Simulation summary

(11-20) TlAlPAs surface (space group P3m1), thickness t = 8.2 Å
functional: HSE
electron affinity χ: 3.9 eV

PaS<sub>2</sub> (space group Fm-3m)
functional: r²SCAN
total magnetic moment per atom: 0.3 μ_B/atom

LuFeGaO<sub>4</sub> (space group Cm)
functional: GGA-PBE
total magnetic moment per atom: 0.6 μ_B/atom

(010) IrPtSi<sub>2</sub> surface (space group P2<sub>1</sub>/m), thickness t = 8.9 Å
functional: r²SCAN
electronic DOS in a window of about ±0.2 eV centered on the Fermi energy: 0.397 states/eV per atom